optB88-vdW predicts that AsCdK(100) surface (P4/nmm) (film 6.8 angstroms in thickness) has an electron affinity of 3.12 eV.
MS-PBEl gives cubic BiRb<sub>3</sub>(110) surface (film 12.6 angstroms in thickness) an electron affinity of 2.04 eV.
HSEsol predicts that the point defect Se<sub>S</sub> (3-fold site) in a sheet of S<sub>3</sub>Sc<sub>2</sub> (1 out of 21) has an electron affinity of 4.85 eV.
r²SCAN predicts that the (100) surface of Cs2N3Br (P4/mbm) (9.4 Å film) has an electron affinity of 0.67 eV.
TASK gives HKO<sub>3</sub>Se(110) surface (P-1) (film 10.0 angstroms in thickness) an electron affinity of 0.94 eV.
LDA predicts that a sheet of Ga<sub>2</sub>STe has an electron affinity of 4.28 eV.
HSEsol+SOC predicts that a sheet of Hf<sub>2</sub>S<sub>3</sub>Se<sub>3</sub>Zr (P31m) (1-layer) (remark: doubtful) has an electron affinity of 4.97 eV.
GGA-PBEsol gives AlGa<sub>2</sub>P<sub>3</sub>(100) surface (C2) (film 17.3 angstroms in thickness) an electron affinity of 4.40 eV.
HSE predicts that BaF<sub>6</sub>Si(110) surface (Fm-3m) (film 9.0 angstroms in thickness) has an electron affinity of 2.08 eV.
HSE03 gives Al<sub>3</sub>As<sub>5</sub>Ga<sub>2</sub>(010) surface (Cm) (film 8.0 angstroms in thickness) an electron affinity of 3.99 eV.
HSE06@PBE gives CKNS(010) surface (Pbcm) (film 9.9 angstroms in thickness) an electron affinity of 1.32 eV.
r2SCAN+rVV10 gives a sheet of MoPt<sub>2</sub>Se<sub>8</sub>V (P2) (1-layer) (remark: doubtful) an electron affinity of 5.13 eV.
GGA-PBEsol gives AcCsS<sub>2</sub>(11-20) surface (R-3m) (film 6.6 angstroms in thickness) an electron affinity of 2.02 eV.
HSE06+D3(BJ) gives a sheet of MoS<sub>10</sub>Ta<sub>2</sub>W<sub>2</sub> (Cm) (N = 2 layers) (remark: doubtful) an electron affinity of 5.67 eV.
r2SCAN+D3(BJ)-ATM gives Ba<sub>3</sub>P<sub>4</sub>Zn<sub>2</sub>(010) surface (C2/m) (film 6.5 angstroms in thickness) (remark: doubtful: the cells may differ in a second way, such as a distortion that only some of them made, so their differences needn't come from the stated change) an electron affinity of 2.76 eV.
HSE predicts that the (11-20) surface of InGaF6 (R-3) (12.9 Å film) has an electron affinity of 6.01 eV.